DFT results

PBEsol on HSE06 geometries predicts that the mean line of the regular O atoms inside the amorphous InGaZn4O7 in a stack of amorphous Al2O3 on amorphous InGaZn4O7 (remark: one small model of the interface) has a spread (standard deviation) of initial-state 1s core-level shifts among oxygen atoms of 0.35 eV.
optB88-vdW on rev-vdW-DF2 geometries gives an ordered monolayer of the thiol C6HF5S (R-SH → RS* + H*, R = pentafluorophenyl, H* on a surface anion) on clean (-111) surface of monoclinic HfO2 (areal density 3.44 nm⁻², 3-molecule supercell) (remark: this kind of calculation missed its lab check; such changes were mostly too negative) a work function change upon coating (vacuum level shift, no band bending) of 0.90 eV.
PBEsol on rescaled r2SCAN geometries predicts that the V_Al–N complex in RuAl (Pm-3m) (1 Al and 4 Ru neighbouring N, after migration of one Ru from its own sublattice to that of Al) (remark: not checked against measurements; the lone vacancy reconstructs, with one Ru atom moved from its own site to a site of Al) has a binding energy of interstitial nitrogen to the vacancy excluding ZPE (positive for attraction) of 0.61 eV and an Eb(N–vacancy) for interstitial N (positive = bound, incl. r²SCAN ZPE) of 0.61 eV.
r2SCAN+rVV10 predicts that the reaction [C2H5O]* + Mo(cht)(CO)3 → [C2H5O]Mo(cht)(CO)2* + CO (Mo(cht)(CO)3 = tricarbonyl(cycloheptatriene)molybdenum) at a full inhibitor layer of ethanol (bound by EtOH + OH* → C2H5O* + H2O; 5.4 per nm²) on amorphous Al2O3 with 7.2×10¹⁴ OH/cm² (in-plane cell area 1.11 nm²) (remark: a spectator ligand has slipped on or left its metal; an unconfirmed saddle; one patch of a glass that a learned potential made; the slab has a lower form) has a qB(reacting O, TS) from Bader charge analysis of -1.31 e, a qB(reacting Mo, TS) from Bader charge analysis of 1.38 e and a qB(reacting C, TS) from Bader charge analysis of 1.12 e.
PBE0-D3(BJ)/SMD//B3LYP-D4 predicts that the aqueous reaction H2O2 + Sn(OH)3(OGa(OH)2(H2O)) → Ga(OH)2(OOH)(H2O) + Sn(OH)4 (undissociated molecules at 1 mol/L in pure water, no explicit solvent) (remark: checked against only a few measurements) has a Gibbs free energy of reaction at 25 °C of 12.7 kJ/mol.
rev-vdW-DF2 predicts that Sc(cyclo[CCHCHCHCH])Cp2 adsorbed on Al/Sc-terminated Al3Sc(111) (remark: this method missed its lab check; the surface itself rearranges) has a formation energy E_f with respect to solid scandium and gaseous CH4 and H2 of 12.67 eV.
r2SCAN ΔSCF gives an O atom (neighbours Ga at 1.82 Å (which has 4 O), Zn at 2.02 Å (5 O), In at 2.14 Å (6 O); 2.63 Å from the defect) at an O vacancy holding one H (charge -1; as H on metal; the missing O was bonded to 1 In, 1 Ga and 1 Zn; nearest metals Zn at 1.9 Å, In at 2.2 Å, Ga at 2.4 Å, Ga at 3.0 Å and Ga at 3.4 Å) in amorphous In-Ga-Zn-O (In:Ga:Zn = 2:1:1) (remark: not checked against measurements; a learned potential made the glass; metals trap two of the electrons, and in HSE06 such forms are almost never as stable as charge +1; includes a lasting rearrangement of the glass; without the cell's charged background, about 0.2 eV higher per unit of positive charge) an O 1s binding energy relative to the average for oxygen in the defect-free film of -0.16 eV.
DFT-LDA predicts that rutile TiO2 with 2 Ti replaced by Sc and 1 oxygen vacancy in a supercell of 8 formula units ((101) film commensurately strained to a RuO2 substrate, minimum-energy configuration among those examined, P1, ideal rutile crystal axes, single domain, 0 K, all strains held constant) (remark: the same calculation in r2SCAN+rVV10 missed its lab check; undoped rutile TiO2 comes out much too soft) has a smallest principal static dielectric constant εs,min of 24.7, a middle eigenvalue of the static dielectric tensor of 38.1 and a maximum principal static relative permittivity of 48.5.
r2SCAN-D4//ωB97X-D3(BJ) predicts that the gas-phase dissociative ionization e⁻ + CuCp(NH3) → CuCp + NH3⁺ + 2 e⁻ (remark: not checked against measurements) has a thermochemical threshold at 0 K of 11.60 eV.
TASK gives B2 RhZn (remark: not checked against measurements) a ρλ at constant λ of 7.33 ×10⁻¹⁶ Ω m².
r2SCAN+rVV10 predicts that ZrCl4 adsorbed on bare Rh(111) (coverage 1.01 per nm², intact) has an adsorbate net charge from Bader analysis of -0.31 e and a change in surface work function due to the adsorbate of -0.22 eV.
ωB97M-V//ωB97X-D3(BJ) gives Mg(NCO)⁺ formation from gaseous MgCl(NCO)⁺ by neutral loss of Cl (remark: not checked against measurements) a fragmentation energy at 0 K of 1.98 eV.
r2SCAN-D4/SMD//B3LYP-D4 predicts that the cleavage of the Si–N bond by aqueous OH⁻ in the Si(OH)3-N(CH3)2 cluster model of SiCN (3 additional explicit H₂O, etchant at 1 mol L⁻¹, alternative pathway (direct, no adduct) rather than the lowest found) (remark: this method missed its lab check; ωB97M-V's Si-N barriers are far below those from measured etch rates) has a Gibbs free energy barrier at 25 °C (largest rise from the reactants or any preceding minimum) of 59.3 kJ/mol.
r2SCAN+rVV10 gives a slab model of the antipolar orthorhombic Pbca ZrO2 (100) surface (free-standing, 6 cation layers) (indexed using lattice constants 10.1 × 5.3 × 5.1 Å, double-sided O adsorption as peroxo species, +1 O per face per lateral cell of 27 Å²) (remark: not checked against measurements) a Δd_1,2/d_bulk (cation layers counted from the surface, average of both surfaces) of 10.3 %, a Δd_2,3/d_bulk (cation layers counted from the surface, average of both surfaces) of -0.2 % and a Δd_3,4/d_bulk (cation layers counted from the surface, average of both surfaces) of 0.6 %.
transition-state theory with Eckart tunneling on ωB97M-V//ωB97X-D3(BJ) gives the gas-phase ligand exchange SiH2Cl2 + Al(N(CH3)2)3 → SiHCl2N(CH3)2 + AlH(N(CH3)2)2 (remark: not checked against measurements; a lower saddle may exist; overstated, as the saddle lies below the reactants) a log₁₀ of the second-order rate constant (cm³ molecule⁻¹ s⁻¹) in the infinite-pressure limit at 100 °C of -15.6, a log₁₀ of the second-order rate constant (cm³ molecule⁻¹ s⁻¹) in the infinite-pressure limit at 200 °C of -15.7, a log₁₀ of the second-order rate constant (cm³ molecule⁻¹ s⁻¹) in the infinite-pressure limit at 300 °C of -15.7 and a log₁₀ of the second-order rate constant (cm³ molecule⁻¹ s⁻¹) in the infinite-pressure limit at 400 °C of -15.7.
HSE06+rVV10 on r2SCAN+rVV10 geometries predicts that one Pt atom on free-standing monolayer 1T-PtSe2 with one Pt vacancy (remark: not checked against measurements; a trap on the path costs more to leave; from below, a trap on the path costs more to leave; this method shows no barrier at that structure) has a penetration barrier from above, relative to the landing site of -0.02 eV.
r2SCAN ΔSCF on HSE06 geometries gives an N atom (bonded to 2 Si at 1.64 to 1.65 Å with an angle of 137°; 3.0 Å from the defect's centre; 3.7 Å into the amorphous Si3N4 from the interface at the N face (000-1) of Al0.25Ga0.75N) at an N vacancy (charge -1; 1.8 Å into the amorphous Si3N4 from the interface at the N face (000-1) of Al0.25Ga0.75N) in a stack of Si3N4/Al0.25Ga0.75N (polar faces) (remark: atoms' shifts narrowly missed their lab check; one small model of the interface; includes this model's interface dipole) a N 1s core-level shift relative to the mean binding energy inside defect-free Al0.25Ga0.75N of -2.16 eV.
transition-state theory on optB88-vdW//r2SCAN+rVV10 predicts that the reaction Hf(NMe2)4 → C8H23HfN4* + H* (by C-H scission; Hf(NMe2)4 = tetrakis(dimethylamido)hafnium) at a full inhibitor layer of butanal (bound by butanal → C4H7O* + H*; 3.8 per nm²) on bare (001) face of TiSi2 in the C54 structure (Strukturbericht notation) (lateral cell area 1.57 nm², under 10 Pa of gas) (remark: not checked against measurements; an unconfirmed saddle; the inhibitors move aside, over an unknown barrier; the slab has a lower form; with estimated vibrations) has an Arrhenius activation energy of the surface reaction starting from the adsorbed state at 250 °C of 1.00 eV, a log k (base 10, k in s⁻¹) for the surface reaction from the adsorbed state at 250 °C of -1.5 and a decadic logarithm of the reaction probability per incident molecule at 250 °C of -9.2.
PBE0-D3(BJ)//ωB97X-D3(BJ) gives the gas-phase ion-pair formation e⁻ + Zn(nPr) → Zn⁺ + nPr⁻ + e⁻ (remark: not checked against measurements) a thermochemical threshold at 0 K of 9.99 eV.
HSE06-D3(BJ)//r2SCAN+rVV10 predicts that the reaction O-H* + Ru(PhEt)(Et-chd) → O-Ru(PhEt)(Et-chd·H)* (Ru(PhEt)(Et-chd) = (1-ethyl-1,4-cyclohexadiene)(ethylbenzene)ruthenium) at a full inhibitor layer of acetic acid (bound by AcOH + OH* → C2H3O2* + H2O; 3.4 per nm²) on amorphous SiO2 with 4.1×10¹⁴ OH/cm² (in-plane cell area 1.45 nm²) (remark: not checked against measurements; a spectator ligand has slipped on or left its metal; one patch of a glass that a learned potential made; the slab has a lower form) has a reaction energy to the adsorbed products, relative to the separated reactants of 1.31 eV.
vdW-DF2 predicts that HfBr4 on unpassivated, bare Co(0001) (undissociated, 1.19 molecules/nm²) (remark: the same calculation in r2SCAN+rVV10 missed its lab check) has an adsorbate binding energy Eb (more negative = stronger binding) of -1.11 eV.
PBE0-D3(BJ)/SMD//B3LYP-D4 predicts that the process H2O2 + Si(OH)(SiH3)3 → Si(OH)(OOH)(SiH3)2 + SiH4 in the aqueous phase (in pure water, 1 M undissociated molecules, continuum solvation only) (remark: checked against only a few measurements) has a Gibbs free energy of reaction at 25 °C of -59.3 kJ/mol.
PBEsol on rescaled r2SCAN geometries gives chlorine interstitial migration in ZrN (Fm-3m) (stable configuration: substitutional Cl on the N sublattice plus the ejected N atom) (remark: not checked against measurements; the small cell strains the interstitial, raising its energy; the small cell strains the saddle, raising its energy) a migration energy for three-dimensional diffusion excluding zero-point energy of 2.18 eV and a ZPE-corrected 3D migration barrier (ZPE from r2SCAN) of 2.17 eV.
r2SCAN+rVV10 predicts that the reaction [C4H10O3Si]H* + HfCl4 → [C4H10O3Si]HfCl3* + HCl at a full inhibitor layer of butyltrihydroxysilane (bound by Si(nBu)(OH)3 → SiC4H11O3* + ½ H2; 5.4 per nm²), less one molecule per cell, on bare tungsten(110) (in-plane cell area 1.48 nm²) (remark: not checked against measurements; from a constrained structure, not a true saddle; the reference layer relaxed to a lower form) has an ETS relative to the separated reactants of 0.16 eV and a transition-state energy relative to the adsorbed state of 0.57 eV.
B2GP-PLYP-D3(BJ)//ωB97X-D3(BJ) gives the gas-phase dissociative electron attachment e⁻ + GeMe3(SiH3) → GeMe2(SiH3) + CH3⁻ (remark: not checked against measurements) a thermochemical threshold at 0 K of 3.30 eV.
a mean-field microkinetic model on r2SCAN+rVV10//rev-vdW-DF2 (worse than guessing on published processes) gives thermal-mode ALD of MoSi2, step 1 Mo(CO)6, step 2 SiCl4, step 3 H2, on the Si-terminated tetragonal MoSi2(112) growth surface (doses: 10 Pa for 2 s then 100 Pa for 10 s then 100 Pa for 10 s, with 5 s purges) (remark: this model missed its lab check; the model has no sink for the precursor's carbon, so any that stays limits growth; no growth of MoSi2; that may be false, as this functional puts deposition too far uphill; not yet steady) a net GPC (Mo, 400 °C) of 0.0082 atoms/nm² and a net GPC (Si, 400 °C) of 0.0064 atoms/nm².
HISS gives an O vacancy holding two H in amorphous In-Ga-Zn oxide (In:Ga:Zn = 10:1:1) (site average) (remark: a learned potential made the glass; not checked against measurements) a reaction energy per H atom for vacancy filling by H2 gas (negative if favourable), vacancy charge 0 empty and 0 filled, EF at the conduction band minimum of 0.12 eV and a reaction energy per H atom for vacancy filling by H2 gas (negative if favourable), vacancy charge +2 empty and 0 filled, EF at the conduction band minimum of 0.05 eV.
transition-state theory on r2SCAN-D4//PBE0-D3(BJ) with Lindemann falloff predicts that the gas-phase reaction Hacac → CH3C(O)CHCCH2 + H2O (Hacac: acetylacetone (enol)) (remark: the same calculation in ωB97M-V missed its lab check on main-group rates) has a lg(k/s⁻¹) at 300 °C in 100 Pa of N2 of -20.4.
optB88-vdW//rev-vdW-DF2 gives the dissociation of SiH3OC(CH3)(CHC(CH3)(O))* into acac* and SiH3* on Si-terminated CoSi2(111) (acac: acetylacetonate) (remark: not checked against measurements; a lower, chelated state may have been missed) a ΔE_rxn (species adsorbed separately) of -0.44 eV.
HSE06 on r2SCAN geometries predicts that an O atom (bonded to 2 In and 1 Zn; 2.62 Å from the defect) at an O vacancy (charge +2; the missing O was bonded to 1 In and 2 Ga; nearest metals In at 2.1 Å, Ga at 2.6 Å, Ga at 2.6 Å, In at 3.3 Å and Zn at 3.4 Å) in low-density a-InGaZnO4 (ρ = 5.53 g/cm³) (remark: such values missed their lab check; a learned potential made the glass; the sign means little, as η is near 1) has a C_Q (e²qQ/h) of ¹⁷O of -4.63 MHz.
rev-vdW-DF2 predicts that the bond-breaking step that turns adsorbed C2H5 into adsorbed C2H4 plus hydrogen adatom on Al/Ir-terminated IrAl(110) (remark: this method missed its lab check) has an activation energy from the adsorbed reactant of 0.55 eV.
r²SCAN predicts that an O atom (bonded to 2 In and 2 Zn; 2.69 Å from the defect) at an O vacancy holding two H (charge +2; as one H on metal and a hydroxyl; the missing O was bonded to 2 In and 1 Zn; nearest metals In at 2.0 Å, In at 2.1 Å, Zn at 2.3 Å, In at 3.2 Å and Zn at 3.3 Å) in amorphous In-Ga-Zn-O (In:Ga:Zn = 5:1:3) (remark: such values missed their lab check; a learned potential made the glass) has a C_Q (e²qQ/h) of ¹⁷O of 3.46 MHz and an electric field gradient asymmetry parameter of 0.72.